Simulation summary

* C on N's site with added H near the interface of Al2O3 on GaN(0001), 6.1 Å into the GaN from interface 2, the N face, (000-1), of GaN against Al2O3: HISS (remark: one site in one model; one charge is only metastable; the passivant doesn't stay bonded at the defect; the same calculation in HSE06 missed its lab check) transition level above valence band of GaN (+1/0) -0.01 eV
* V_N + Cl near the SiO₂/GaN(11̄00) interface, in the GaN, 0.5 Å away from interface 1: r2SCAN (remark: one site in one model; one charge is only metastable; includes a wider rearrangement of the stack; its depth differs with its charge; the same calculation in HSE06 missed its lab check) transition level above valence band of GaN (+2/+1) 2.65 eV